{"formula": "Pd3InSn2", "sg": "P21/m", "xc": "r2SCAN", "optical reflectivity R at 450 nm [%]": 59, "optical reflectivity R at 550 nm [%]": 55, "optical reflectivity R at 633 nm [%]": 58, "optical reflectivity R at 650 nm [%]": 59}
{"formula": "Hf6AlSn", "sg": "P4/mmm", "xc": "r2SCAN", "optical reflectivity R at 450 nm [%]": 53, "optical reflectivity R at 550 nm [%]": 55, "optical reflectivity R at 633 nm [%]": 58, "optical reflectivity R at 650 nm [%]": 59}
{"formula": "RhAl6", "sg": "Cmcm", "xc": "r2SCAN", "optical reflectivity R at 450 nm [%]": 70, "optical reflectivity R at 550 nm [%]": 69, "optical reflectivity R at 633 nm [%]": 69, "optical reflectivity R at 650 nm [%]": 68}
{"formula": "Sc3Ni2Si4", "sg": "C2/m", "xc": "r2SCAN", "optical reflectivity R at 450 nm [%]": 44, "optical reflectivity R at 550 nm [%]": 48, "optical reflectivity R at 633 nm [%]": 49, "optical reflectivity R at 650 nm [%]": 50}
{"formula": "Nb2V2W3", "sg": "C2/m", "xc": "r2SCAN", "optical reflectivity R at 450 nm [%]": 56, "optical reflectivity R at 550 nm [%]": 56, "optical reflectivity R at 633 nm [%]": 59, "optical reflectivity R at 650 nm [%]": 60}
{"formula": "Sc4Ir2Au", "sg": "R-3m", "xc": "r2SCAN", "optical reflectivity R at 450 nm [%]": 38, "optical reflectivity R at 550 nm [%]": 52, "optical reflectivity R at 633 nm [%]": 51, "optical reflectivity R at 650 nm [%]": 51}
{"formula": "TiTa2Pd", "sg": "P4mm", "xc": "r2SCAN", "optical reflectivity R at 450 nm [%]": 53, "optical reflectivity R at 550 nm [%]": 61, "optical reflectivity R at 633 nm [%]": 62, "optical reflectivity R at 650 nm [%]": 62}
{"formula": "Y3Ag", "sg": "P4/mmm", "xc": "r2SCAN", "optical reflectivity R at 450 nm [%]": 46, "optical reflectivity R at 550 nm [%]": 49, "optical reflectivity R at 633 nm [%]": 54, "optical reflectivity R at 650 nm [%]": 54}
{"formula": "Ti3Ru4Ge", "sg": "Pmmm", "xc": "r2SCAN", "optical reflectivity R at 450 nm [%]": 59, "optical reflectivity R at 550 nm [%]": 58, "optical reflectivity R at 633 nm [%]": 58, "optical reflectivity R at 650 nm [%]": 58}
{"formula": "Mg3Ni2Ga3", "sg": "Cmcm", "xc": "r2SCAN", "optical reflectivity R at 450 nm [%]": 53, "optical reflectivity R at 550 nm [%]": 60, "optical reflectivity R at 633 nm [%]": 67, "optical reflectivity R at 650 nm [%]": 68}
{"formula": "CaNiIn", "sg": "Pnma", "xc": "r2SCAN", "optical reflectivity R at 450 nm [%]": 49, "optical reflectivity R at 550 nm [%]": 52, "optical reflectivity R at 633 nm [%]": 53, "optical reflectivity R at 650 nm [%]": 53}
{"formula": "ZrCu3Ge2", "sg": "C2/m", "xc": "r2SCAN", "optical reflectivity R at 450 nm [%]": 49, "optical reflectivity R at 550 nm [%]": 52, "optical reflectivity R at 633 nm [%]": 52, "optical reflectivity R at 650 nm [%]": 51}
{"formula": "Ba4SrTa3O12", "sg": "Im-3m", "xc": "r2SCAN", "optical reflectivity R at 450 nm [%]": 12, "optical reflectivity R at 550 nm [%]": 9, "optical reflectivity R at 633 nm [%]": 7, "optical reflectivity R at 650 nm [%]": 7}
{"formula": "AuSb2", "sg": "Pnnm", "xc": "r2SCAN+rVV10", "optical reflectivity R at 450 nm [%]": 65, "optical reflectivity R at 550 nm [%]": 65, "optical reflectivity R at 633 nm [%]": 63, "optical reflectivity R at 650 nm [%]": 63}
{"formula": "HfCo3B2", "sg": "P6/mmm", "xc": "r2SCAN", "optical reflectivity R at 450 nm [%]": 53, "optical reflectivity R at 550 nm [%]": 51, "optical reflectivity R at 633 nm [%]": 59, "optical reflectivity R at 650 nm [%]": 60}
{"formula": "Nb2PdGa", "sg": "P4/mmm", "xc": "r2SCAN", "optical reflectivity R at 450 nm [%]": 54, "optical reflectivity R at 550 nm [%]": 56, "optical reflectivity R at 633 nm [%]": 64, "optical reflectivity R at 650 nm [%]": 65}
{"formula": "Sc6NiRh5", "sg": "Immm", "xc": "r2SCAN", "optical reflectivity R at 450 nm [%]": 29, "optical reflectivity R at 550 nm [%]": 42, "optical reflectivity R at 633 nm [%]": 57, "optical reflectivity R at 650 nm [%]": 59}
{"formula": "SmGa6", "sg": "P4/nbm", "xc": "r2SCAN", "optical reflectivity R at 450 nm [%]": 64, "optical reflectivity R at 550 nm [%]": 62, "optical reflectivity R at 633 nm [%]": 64, "optical reflectivity R at 650 nm [%]": 65}
{"formula": "RhNbO4", "sg": "Cmmm", "xc": "r2SCAN", "optical reflectivity R at 450 nm [%]": 30, "optical reflectivity R at 550 nm [%]": 31, "optical reflectivity R at 633 nm [%]": 28, "optical reflectivity R at 650 nm [%]": 27}
{"formula": "LaNiIrSnP", "sg": "P4/nmm", "xc": "r2SCAN", "optical reflectivity R at 450 nm [%]": 44, "optical reflectivity R at 550 nm [%]": 52, "optical reflectivity R at 633 nm [%]": 54, "optical reflectivity R at 650 nm [%]": 54}
{"formula": "CsKHg2Sb2", "sg": "P-3m1", "xc": "r2SCAN+rVV10", "optical reflectivity R at 450 nm [%]": 44, "optical reflectivity R at 550 nm [%]": 40, "optical reflectivity R at 633 nm [%]": 37, "optical reflectivity R at 650 nm [%]": 36}
{"formula": "HfZn2Ga", "sg": "P4/mmm", "xc": "r2SCAN", "optical reflectivity R at 450 nm [%]": 54, "optical reflectivity R at 550 nm [%]": 52, "optical reflectivity R at 633 nm [%]": 44, "optical reflectivity R at 650 nm [%]": 43}
{"formula": "Ba3AgO", "sg": "C2/m", "xc": "r2SCAN+rVV10", "optical reflectivity R at 450 nm [%]": 31, "optical reflectivity R at 550 nm [%]": 35, "optical reflectivity R at 633 nm [%]": 49, "optical reflectivity R at 650 nm [%]": 50}
{"formula": "BaLaGa4", "sg": "Immm", "xc": "r2SCAN", "optical reflectivity R at 450 nm [%]": 46, "optical reflectivity R at 550 nm [%]": 42, "optical reflectivity R at 633 nm [%]": 40, "optical reflectivity R at 650 nm [%]": 41}
{"formula": "Y2MgRu5Si2", "sg": "P4/mbm", "xc": "r2SCAN", "optical reflectivity R at 450 nm [%]": 45, "optical reflectivity R at 550 nm [%]": 44, "optical reflectivity R at 633 nm [%]": 42, "optical reflectivity R at 650 nm [%]": 42}
{"formula": "YCdIn", "sg": "P63mc", "xc": "r2SCAN", "optical reflectivity R at 450 nm [%]": 47, "optical reflectivity R at 550 nm [%]": 50, "optical reflectivity R at 633 nm [%]": 55, "optical reflectivity R at 650 nm [%]": 57}
{"formula": "ZrTi3Pd2", "sg": "P4mm", "xc": "r2SCAN", "optical reflectivity R at 450 nm [%]": 60, "optical reflectivity R at 550 nm [%]": 63, "optical reflectivity R at 633 nm [%]": 65, "optical reflectivity R at 650 nm [%]": 65}
{"formula": "Hf2TiIrAu2Al3", "sg": "Amm2", "xc": "r2SCAN", "optical reflectivity R at 450 nm [%]": 50, "optical reflectivity R at 550 nm [%]": 50, "optical reflectivity R at 633 nm [%]": 53, "optical reflectivity R at 650 nm [%]": 54}
{"formula": "HfNbC2", "sg": "R-3m", "xc": "r2SCAN", "optical reflectivity R at 450 nm [%]": 38, "optical reflectivity R at 550 nm [%]": 29, "optical reflectivity R at 633 nm [%]": 28, "optical reflectivity R at 650 nm [%]": 29}
{"formula": "SrLaIr2Ga2", "sg": "P-3m1", "xc": "r2SCAN", "optical reflectivity R at 450 nm [%]": 51, "optical reflectivity R at 550 nm [%]": 56, "optical reflectivity R at 633 nm [%]": 55, "optical reflectivity R at 650 nm [%]": 54}
{"formula": "Cr2AsSe", "sg": "P-6m2", "xc": "r2SCAN", "optical reflectivity R at 450 nm [%]": 34, "optical reflectivity R at 550 nm [%]": 35, "optical reflectivity R at 633 nm [%]": 33, "optical reflectivity R at 650 nm [%]": 34}
{"formula": "Cu2HfGe", "sg": "Cmcm", "xc": "r2SCAN", "optical reflectivity R at 450 nm [%]": 50, "optical reflectivity R at 550 nm [%]": 52, "optical reflectivity R at 633 nm [%]": 54, "optical reflectivity R at 650 nm [%]": 54}